Computed values

crystal & symmetry & system & method & result \\
\hline
HgS$_{3}$Sn$_{2}$ & I4/mmm & (100) surface, 7.9 Å film & HSE03+SOC & computed band gap 1.74 eV \\
LiMgH3 & R-3 & Zn substituting for Li, 1 in 8 & DFT (r2SCAN) & substitution energy E$_{sub}$ 3.20 eV \\